Computed values

Compound  System  Method  Remark  298 K enthalpy referenced to the isolated reactants [kJ/mol]
the reactant complex of the gas-phase reaction HfCpCl3 + Si(OOH)(OSiH3)3 → Hf(OOSi(OSiH3)3)CpCl2 + HCl  singlet; second reactant: a molecular model of a hydroperoxide; surface modeled: silica  PW6B95-D3(BJ)//ωB97X-D3(BJ)  not checked against measurements  -67.8
reactant complex for HfI$_4$ + cyclo[OSiH$_2$OSiH$_2$OSiH$_2$] → Hf(OSiH$_2$OSiH$_2$OSiH$_2$I)I$_3$ in the gas phase  singlet; second reactant: a molecular model of a siloxane ring of three Si; surface modeled: silica  r²SCAN-D4//ωB97X-D3(BJ)  not checked against measurements  -17.9
encounter complex for gas-phase formation of Mo(N(CH$_3$)$_2$)Cl$_4$ and SiH$_3$Cl from MoCl$_5$ and SiH$_3$N(CH$_3$)$_2$ by ligand exchange  spin-1/2 state  PW6B95-D3(BJ)//ωB97X-D3(BJ)  not checked against measurements  -71.5
reactant complex of the gas-phase abstraction Pt(MeCp)(CH3)3 + CH3 → Pt(cyclo[C(CH2)CHCHCHCH])(CH3)3 + CH4  spin-1/2 state  r²SCAN-D4//ωB97X-D3(BJ)  not checked against measurements  -2.5
reactant complex of the gas-phase reaction Hf(CH3O)3Cp + C6H5OH → Hf(OC6H5)(CH3O)3 + CpH  singlet; second reactant: a molecular model of a phenolic hydroxyl; surface modeled: an oxidised carbon mask, or a resist  PBE0-D3(BJ)//ωB97X-D3(BJ)  not checked against measurements  -40.7
the product complex of the gas-phase protolysis Al(CH3CH(CH3)O)(CH3)2 + HI → Al(CH3)2I + CH3CH(CH3)OH  singlet  r²SCAN-D4//ωB97X-D3(BJ)  not checked against measurements  -119.0
pre-abstraction complex for Al(CH$_3$)$_2$Cl + OH → Al(CH$_2$)(CH$_3$)Cl + H$_2$O (gas phase)  spin-1/2 state  PW6B95-D3(BJ)//ωB97X-D3(BJ)  not checked against measurements  -221.7
the product complex of the gas-phase ligand exchange VCl4 + Al(CH3)3 → V(CH3)Cl3 + Al(CH3)2Cl  doublet  PW6B95-D3(BJ)//ωB97X-D3(BJ)  not checked against measurements  -116.4
pre-reactive complex of MoOCl$_3$ and H$_2$O in their gas-phase addition to form Mo(OH)$_2$Cl$_3$  spin-1/2 state  PBE0-D3(BJ)//ωB97X-D3(BJ)  not checked against measurements  -84.7
pre-reaction complex of the gas-phase oxidative addition Pt(CH$_3$)$_2$ + HI → PtH(CH$_3$)$_2$I  calculated as a singlet  ωB97M-V//ωB97X-D3(BJ)  not checked against measurements  -50.3
intermediate minimum on the potential energy surface for the gas-phase ligand exchange ZrF$_4$ + AlI$_3$ → ZrF$_3$I + AlFI$_2$  on the singlet surface but off the reaction path, with the old bonds as well as the new  PBE0-D3(BJ)//ωB97X-D3(BJ)  not checked against measurements  -105.2
reactant complex of the gas-phase protolysis MoO2Br2 + (CH3)2NNH2 → MoO2(CH3N(CH3)NH)Br + HBr  calculated as a singlet  PW6B95-D3(BJ)//ωB97X-D3(BJ)  not checked against measurements  -79.6
the reactant complex of the gas-phase reaction Ti(N(CH3)2)4 + C6H5OH → Ti(OC6H5)(N(CH3)2)3 + HN(CH3)2  singlet; second reactant: a molecular model of a phenolic hydroxyl; surface modeled: an oxidised carbon mask, or a resist  r²SCAN-D4//ωB97X-D3(BJ)  not checked against measurements  -40.7
an intermediate of the gas-phase addition MoO2I2 + HCHO → Mo(HCOO)(OH)I2  singlet, whose only reacting bonds are the old H-C and the new C-O  PBE0-D3(BJ)//ωB97X-D3(BJ)  not checked against measurements  -9.0
the reactant complex of the gas-phase ligand exchange AlH(CH3)2 + Zn(C2H5)2 → AlH(C2H5)(CH3) + Zn(C2H5)(CH3)  singlet  PBE0-D3(BJ)//ωB97X-D3(BJ)  not checked against measurements  -93.3
gas-phase encounter complex of HfI$_4$ and HOSiH$_2$OSiH$_2$OH leading to Hf(OSiH$_2$OSiH$_2$OH)I$_3$ and HI  singlet; second reactant: a molecular model of a pair of neighbouring silanols; surface modeled: silica  ωB97M-V//ωB97X-D3(BJ)  not checked against measurements  -120.9
intermediate species in the gas-phase formation of MoO$_2$(SiH$_2$Br)Br from MoO$_2$Br$_2$ and SiH$_2$ via insertion  singlet state, old and new bonds both present  PBE0-D3(BJ)//ωB97X-D3(BJ)  not checked against measurements  -202.1
pre-abstraction complex for Al(C$_2$H$_5$)$_3$ + CH$_3$ → Al(C$_2$H$_4$)(C$_2$H$_5$)$_2$ + CH$_4$ (gas phase)  spin-1/2 state  ωB97M-V//ωB97X-D3(BJ)  not checked against measurements  -64.4
reactant complex of the gas-phase ligand exchange MoOCl4 + SiH3N(CH3)2 → MoO(N(CH3)2)Cl3 + SiH3Cl  calculated as a singlet  ωB97M-V//ωB97X-D3(BJ)  not checked against measurements  -58.9
post-reaction complex of the gas-phase protolysis Rh(CH$_2$CHCH$_2$)$_3$ + CH$_3$OH → Rh(CH$_2$CHCH$_2$)$_2$(CH$_3$O) + CH$_3$CHCH$_2$  calculated as a singlet  PBE0-D3(BJ)//ωB97X-D3(BJ)  not checked against measurements  18.2
encounter complex in the gas-phase protolytic reaction of IrCl(CO)$_3$ with N$_2$H$_4$ yielding Ir(NH$_2$NH)(CO)$_3$ and HCl  calculated as a singlet  PBE0-D3(BJ)//ωB97X-D3(BJ)  not checked against measurements  -34.2
pre-abstraction complex for SiH$_3$N(CH$_3$)$_2$ + Cl → SiH$_3$N(CH$_2$)(CH$_3$) + HCl (gas phase)  spin-1/2 state  r²SCAN-D4//ωB97X-D3(BJ)  not checked against measurements  -111.7
reactant complex of the gas-phase reaction CoCp(CO) + Si(OH)2(OSiH3)2 → CoH(OSi(OH)(OSiH3)2)Cp(CO)  triplet; second reactant: a molecular model of a geminal silanol; surface modeled: silica  r²SCAN-D4//ωB97X-D3(BJ)  not checked against measurements  -41.5
the reactant complex of the gas-phase abstraction Zn(C2H5)2 + H → Zn(CH3CH)(C2H5) + H2  doublet  ωB97M-V//ωB97X-D3(BJ)  not checked against measurements  -70.1
intermediate of the gas-phase ligand exchange Ti(N(CH3)2)4 + SiH2Cl2 → Ti(N(CH3)2)3Cl + SiH2ClN(CH3)2  on the singlet surface but off the reaction path, with the old bonds as well as the new  ωB97M-V//ωB97X-D3(BJ)  not checked against measurements  -26.8
reactant-side complex (gas-phase protolysis, AlCl3 + HI → AlCl2I + HCl)  singlet  ωB97M-V//ωB97X-D3(BJ)  not checked against measurements  -32.6
reactant-side complex (gas-phase silylation, RhCl(PF3)2 + SiH4 → Rh(SiH3)(PF3)2 + HCl)  singlet  PW6B95-D3(BJ)//ωB97X-D3(BJ)  not checked against measurements  -75.1
reactant complex of the gas-phase ligand exchange Pt(MeCp)(CH3)3 + AlH3 → PtH(CH3)3 + AlH2(MeCp)  calculated as a singlet  PBE0-D3(BJ)//ωB97X-D3(BJ)  not checked against measurements  -33.7
pre-abstraction complex for Al(CH$_3$)$_2$Cl + CH$_3$ → Al(CH$_2$)(CH$_3$)Cl + CH$_4$ (gas phase)  spin-1/2 state  PW6B95-D3(BJ)//ωB97X-D3(BJ)  not checked against measurements  -33.3
complex formed between Ru(C$_6$H$_6$) and Si(OH)(NH$_2$)$_3$ prior to their gas-phase reaction to RuH(OSi(NH$_2$)$_3$)(C$_6$H$_6$)  triplet; second reactant: a molecular model of a silanol on nitride; surface modeled: silicon nitride  r²SCAN-D4//ωB97X-D3(BJ) (ωB97X-V for some structures)  not checked against measurements  -129.7
pre-reaction complex for the gas-phase reaction HF + Si(O)(OSiH$_3$)$_2$ → SiF(OH)(OSiH$_3$)$_2$  singlet; second reactant: a molecular model of a silanone, which is an Si=O; surface modeled: silica  r²SCAN-D4//ωB97X-D3(BJ)  not checked against measurements  -59.4
gas-phase NbF$_5$ + Al(CH$_3$)$_2$Cl ligand-exchange product complex before dissociation into NbClF$_4$ and Al(CH$_3$)$_2$F  calculated as a singlet  PBE0-D3(BJ)//ωB97X-D3(BJ)  not checked against measurements  -121.8